Computed values

Q: What does OFR2 give for IrNiSi [F4̄3m]?
A: The ρ_calc is 11.55 g/cm³ and the total density of states (TDOS) at EF is 0.40 per eV per atom.